Calculated properties

When HCN/Ni(111) is calculated with optB88-vdW//rev-vdW-DF2 (remark: the same calculation in rev-vdW-DF2 missed its lab check on binding energies), the harmonic free energy of adsorption at 10 Pa (200 °C) is -0.33 eV, the harmonic free energy of adsorption at 10 Pa (300 °C) is -0.07 eV and the harmonic free energy of adsorption at 10 Pa (400 °C) is 0.18 eV.

When AlCpI2 adsorbed on Al-terminated θ-CuAl2(001) is calculated with rev-vdW-DF2 (remark: this method missed its lab check on binding energies; an adsorbate has partly split), the harmonic free energy of adsorption at 10 Pa (200 °C) is -0.82 eV, the harmonic free energy of adsorption at 10 Pa (300 °C) is -0.55 eV and the harmonic free energy of adsorption at 10 Pa (400 °C) is -0.29 eV.

When adsorbed H₂O on Al-terminated Al₃Ta(110) is calculated with r2SCAN+rVV10//rev-vdW-DF2 (remark: the same calculation in rev-vdW-DF2 missed its lab check on binding energies), the harmonic free energy of adsorption at 10 Pa (200 °C) is 0.44 eV, the harmonic free energy of adsorption at 10 Pa (300 °C) is 0.65 eV and the harmonic free energy of adsorption at 10 Pa (400 °C) is 0.86 eV.

When MoBr3 adsorbed on Si-terminated tetragonal MoSi2(112) is calculated with rev-vdW-DF2 (remark: this method missed its lab check on binding energies), the harmonic free energy of adsorption at 10 Pa (200 °C) is -3.67 eV, the harmonic free energy of adsorption at 10 Pa (300 °C) is -3.38 eV and the harmonic free energy of adsorption at 10 Pa (400 °C) is -3.09 eV.

When Rh(CH2CHCHCH2)Cp adsorbed on Rh(211) is calculated with RPBE//rev-vdW-DF2 (remark: the same calculation in rev-vdW-DF2 missed its lab check on binding energies), the harmonic free energy of adsorption at 10 Pa (200 °C) is 0.01 eV, the harmonic free energy of adsorption at 10 Pa (300 °C) is 0.30 eV and the harmonic free energy of adsorption at 10 Pa (400 °C) is 0.57 eV.

We ran RPBE//rev-vdW-DF2 on Ir(CH₂CHCH₂)(CO)₃/Ir(111) (remark: the same calculation in rev-vdW-DF2 missed its lab check on binding energies; a bond is so stretched that an adsorbate may be little more than its pieces; a ligand is bound by another atom than usual; some starts fell apart, so it may be short-lived) and found that its harmonic free energy of adsorption at 10 Pa (200 °C) is -0.19 eV, its harmonic free energy of adsorption at 10 Pa (300 °C) is 0.14 eV and its harmonic free energy of adsorption at 10 Pa (400 °C) is 0.46 eV.

We ran RPBE//rev-vdW-DF2 on AlH2(MeCp) adsorbed on Al/Sc-terminated Al3Sc(111) (remark: the same calculation in rev-vdW-DF2 missed its lab check on binding energies; some starts fell apart, so it may be short-lived) and found that its harmonic free energy of adsorption at 10 Pa (200 °C) is 0.44 eV, its harmonic free energy of adsorption at 10 Pa (300 °C) is 0.72 eV and its harmonic free energy of adsorption at 10 Pa (400 °C) is 0.99 eV.

We ran RPBE//rev-vdW-DF2 on MoO₂I₂/Mo(111) (remark: the same calculation in rev-vdW-DF2 missed its lab check on binding energies; a bond is so stretched that an adsorbate may be little more than its pieces; some starts fell apart, so it may be short-lived) and found that its harmonic free energy of adsorption at 10 Pa (200 °C) is -3.81 eV, its harmonic free energy of adsorption at 10 Pa (300 °C) is -3.51 eV and its harmonic free energy of adsorption at 10 Pa (400 °C) is -3.22 eV.

We ran rev-vdW-DF2 on adsorbed SiClF₃ on Si-terminated TaSi₂(101̄2) (remark: this method missed its lab check on binding energies) and found that its harmonic free energy of adsorption at 10 Pa (200 °C) is 0.88 eV, its harmonic free energy of adsorption at 10 Pa (300 °C) is 1.11 eV and its harmonic free energy of adsorption at 10 Pa (400 °C) is 1.33 eV.

We ran optB88-vdW//rev-vdW-DF2 on RuO₄/Ru(0001) (remark: the same calculation in rev-vdW-DF2 missed its lab check on binding energies; some starts fell apart, so it may be short-lived) and found that its harmonic free energy of adsorption at 10 Pa (200 °C) is -3.49 eV, its harmonic free energy of adsorption at 10 Pa (300 °C) is -3.25 eV and its harmonic free energy of adsorption at 10 Pa (400 °C) is -3.00 eV.

When AlF₃/IrAl(110) with mixed Al/Ir termination is calculated with optB88-vdW//rev-vdW-DF2 (remark: the same calculation in rev-vdW-DF2 missed its lab check on binding energies), the harmonic free energy of adsorption at 10 Pa (200 °C) is -0.99 eV, the harmonic free energy of adsorption at 10 Pa (300 °C) is -0.73 eV and the harmonic free energy of adsorption at 10 Pa (400 °C) is -0.48 eV.

When the CH(CH₃)CH₂CH₂CH₂CH₂ ring adsorbed on Pt(111) is calculated with optB88-vdW//rev-vdW-DF2 (remark: the same calculation in rev-vdW-DF2 missed its lab check on binding energies), the harmonic free energy of adsorption at 10 Pa (200 °C) is 0.31 eV, the harmonic free energy of adsorption at 10 Pa (300 °C) is 0.56 eV and the harmonic free energy of adsorption at 10 Pa (400 °C) is 0.81 eV.

When Cu(hfac)(vtms) adsorbed on Cu(111) (hfac: hexafluoroacetylacetonate, vtms: vinyltrimethylsilane, SiC5H12) is calculated with r2SCAN+rVV10//rev-vdW-DF2 (remark: the same calculation in rev-vdW-DF2 missed its lab check on binding energies), the harmonic free energy of adsorption at 10 Pa (200 °C) is -0.33 eV, the harmonic free energy of adsorption at 10 Pa (300 °C) is -0.06 eV and the harmonic free energy of adsorption at 10 Pa (400 °C) is 0.22 eV.

When adsorbed Al(CH₃)Br₂ on Al-terminated Al₃Ti(110) is calculated with rev-vdW-DF2 (remark: this method missed its lab check on binding energies), the harmonic free energy of adsorption at 10 Pa (200 °C) is -0.55 eV, the harmonic free energy of adsorption at 10 Pa (300 °C) is -0.29 eV and the harmonic free energy of adsorption at 10 Pa (400 °C) is -0.03 eV.

We ran rev-vdW-DF2 on CH₃CHCCCH₂ adsorbed on Ru/Si-terminated CsCl-type RuSi(110) (remark: this method missed its lab check on binding energies) and found that its harmonic free energy of adsorption at 10 Pa (200 °C) is -0.91 eV, its harmonic free energy of adsorption at 10 Pa (300 °C) is -0.59 eV and its harmonic free energy of adsorption at 10 Pa (400 °C) is -0.28 eV.

When adsorbed NO on Si-terminated Mo₅Si₃(110) is calculated with r2SCAN+rVV10//rev-vdW-DF2 (remark: the same calculation in rev-vdW-DF2 missed its lab check on binding energies), the harmonic free energy of adsorption at 10 Pa (200 °C) is -1.60 eV, the harmonic free energy of adsorption at 10 Pa (300 °C) is -1.33 eV and the harmonic free energy of adsorption at 10 Pa (400 °C) is -1.07 eV.